{"compound": "gaseous SiH3(OtBu)", "system": "name: (tert-butoxy)silane", "method": "ωB97M-V without VV10//ωB97X-D3(BJ)", "remark": "not checked against measurements", "orientationally averaged static electronic polarizability [Å3]": 12.1}
{"compound": "first transition state in the aqueous cleavage of the Si-O bond of Si(CH3)2(OH)-OSiH3 (a cluster model of a low-k organosilicate) by water (helped by H3PO4)", "system": "3 further explicit waters, etchant at 1 mol/L, associative path; at this point: Si-O forms and 2 H transfers", "method": "B3LYP-D4/C-PCM", "r(Si–O_leaving) [Å]": 1.886, "absolute value of the imaginary frequency [cm⁻¹]": 424, "forming Si–O bond distance [Å]": 2.056, "angle θ between the incipient bond and the bond to the leaving group (LG) [°]": 173}
{"compound": "dissociation of adsorbed H2 into 2 adsorbed H atoms on Ru(0001) at a H precoverage of 7.9 nm⁻²", "system": "surface cell area 1.02 nm²", "method": "harmonic transition-state theory on RPBE//rev-vdW-DF2", "log10 of the forward rate constant in s⁻¹ at 200 °C": 12.5, "log10 of the forward rate constant in s⁻¹ at 300 °C": 12.7, "log10 of the forward rate constant in s⁻¹ at 400 °C": 12.8, "base-10 logarithm of the per-site reverse rate constant in s⁻¹ at 300 °C and unit coverages": 7.3, "log10 of the reactive uptake coefficient at 300 °C, excluding site blocking by the layer": -0.2}
{"compound": "clean InN(10-10) surface", "system": "reaction Sc (adatom) + In (top layer) → Sc (top layer) + In (adatom) (an adatom's exchange into the top layer), 1.61 nm² surface cell", "method": "transition-state theory on HSE06-D3(BJ)//r2SCAN+rVV10", "remark": "not checked against measurements; its electronic state is in doubt", "log10(k/s⁻¹) at 400 °C": 11.3, "log10(k/s⁻¹) at 550 °C": 11.6, "log10(k/s⁻¹) at 700 °C": 11.8}
{"compound": "elementary step *MoF → *Mo + *F on Mo(111)", "method": "harmonic transition-state theory on RPBE//rev-vdW-DF2", "log10 of the forward rate constant in s⁻¹ at 200 °C": 8.5, "log10 of the forward rate constant in s⁻¹ at 300 °C": 9.2, "log10 of the forward rate constant in s⁻¹ at 400 °C": 9.8, "base-10 logarithm of the per-site reverse rate constant in s⁻¹ at 300 °C and unit coverages": 10.5}
{"compound": "a-SiBCN containing 8 at.% H (Si28B24N54C8H10 cell)", "system": "reaction Si-C + H2O → Si-OH + H-C of one molecule with one Si-C bond, one bond chosen for a low TS, 1.93 Å long, coordination 3 N + 1 C at the attacked Si and 2 B + 2 Si at the leaving C, angles to the bond at that C 95°, 112°, 129°", "method": "r2SCAN+rVV10", "remark": "this method missed its lab check on reaction energies; the glass is a bond-switching model; this glass's gap and easiest reactions may be those of defects", "reaction free energy (25 °C, 1 bar of each gas) [eV]": -0.75, "reaction free energy (400 °C, 1 bar of each gas) [eV]": -0.09, "reaction free energy (900 °C, 1 bar of each gas) [eV]": 0.75}
{"compound": "low-density amorphous InGaZnO4 (5.24 g/cm³)", "system": "In atom (with a share of the trapped electrons; neighbours O at 2.04 and 2.19 Å; nearest metal In at 2.86 Å; 1.75 Å from the defect) at an O vacancy (charge 0; the missing O was bonded to 2 In and 2 Zn; nearest metals In at 1.8 Å, In at 2.2 Å, Zn at 2.5 Å and Zn at 2.6 Å)", "method": "r²SCAN", "remark": "such values missed their lab check, which had only other elements; a learned potential made the glass; the sign means little, as η is near 1", "indium-115 quadrupolar coupling C_Q [MHz]": -515, "quadrupolar asymmetry parameter η_Q": 0.98}
{"compound": "NH3(a) → NH2(a) + H(a) on the Cu(111) facet", "method": "r2SCAN+rVV10//rev-vdW-DF2", "remark": "not checked against measurements", "ΔE_rxn (species adsorbed separately) [eV]": 0.36}
{"compound": "C15 LaRh2", "space_group": "Fd-3m", "system": "r2SCAN structure", "method": "r2SCAN+SOC + Boltzmann transport with a constant mean free path", "remark": "not checked against measurements", "transverse orbital magnetoresistance Δρ/ρ at Bλ = 100 T nm (averaged over three axes) [%]": 1.7, "transverse orbital magnetoresistance Δρ/ρ at Bλ = 1000 T nm (averaged over three axes) [%]": 51, "longitudinal orbital MR (three-axis average, field × mean free path = 100 T nm) [%]": 0.51, "longitudinal orbital MR (three-axis average, field × mean free path = 1000 T nm) [%]": 9.0}
{"compound": "tetragonal (P42/nmc) ZrO2 with Ca on 3.12% of the cation sites, compensating vacancies on 1.56% of the O sites and uncompensated vacancies on 1.56% of the O sites", "system": "stress-free, one quasi-random Zr31CaO62 cell", "method": "r²SCAN", "remark": "not checked against measurements", "direction-averaged optical permittivity": 5.23}
{"compound": "HCO(ads) → CH(ads) + O(ads) on Si-terminated PtSi(011) (axes b < a < c)", "method": "r2SCAN+rVV10//rev-vdW-DF2", "remark": "the same calculation in rev-vdW-DF2 missed its lab check", "activation energy from the adsorbed reactant [eV]": 1.35}
{"compound": "gaseous MnO3", "system": "name: manganese trioxide", "method": "ωB97M-V//ωB97X-D3(BJ)", "remark": "not checked against measurements", "vertical electron affinity EA_v [eV]": 3.76, "electron affinity E(optimized neutral) − E(optimized anion) [eV]": 3.81}